DFT results

Task: estimate the r²SCAN+rVV10 result for Rh5In4Al (space group C2/m).
Answer: calculated density 10.60 g/cm^3, energy relative to competing phases 41 meV atom⁻¹, atomization energy per atom 4.96 eV atom⁻¹ and D(E_F) 0.34 per eV per atom

Task: estimate the GGA-PBEsol result for tetragonal Ba₂Sc₂O₅ (space group P4/mmm, no. 123).
Answer: calculated density 5.35 g/cm^3 and energy relative to competing phases 47 meV atom⁻¹

Q: What does HSE give for La24V7O45(BO3) (space group P1)?
A: The calculated density is 5.85 g/cm^3 and the energy relative to competing phases is 62 meV atom⁻¹.

Task: estimate the r²SCAN+rVV10 result for Ruddlesden-Popper Sr₂TiO₄ (space group I4/mmm, no. 139).
Answer: calculated density 5.06 g/cm^3, energy relative to competing phases -10 meV atom⁻¹ and atomization energy per atom 6.29 eV atom⁻¹
When Sr2TiO4 (I4/mmm) is measured, the density is 4.7 g/cm³.

Task: estimate the r²SCAN result for cubic TlSbO₃ (space group Fd3̄m, no. 227).
Answer: calculated density 8.30 g/cm^3, energy relative to competing phases 75 meV atom⁻¹ and atomization energy per atom 3.92 eV atom⁻¹

Task: estimate the r²SCAN result for tetragonal Ag₅AuAl₄Si₄O₁₈ (space group I4₁/amd, no. 141).
Answer: calculated density 3.65 g/cm^3 and atomization energy per atom 5.22 eV atom⁻¹

Task: estimate the r²SCAN+rVV10 result for Ca3TeO6 (space group Pna21) (no spin).
Answer: calculated density 4.16 g/cm^3 and atomization energy per atom 5.24 eV atom⁻¹

Task: estimate the r²SCAN result for rhombohedral Rb₂Ni₉In₁₁ (space group R3̄m, no. 166).
Answer: calculated density 7.02 g/cm^3, energy relative to competing phases 10 meV atom⁻¹, atomization energy per atom 3.38 eV atom⁻¹ and D(E_F) 0.47 per eV per atom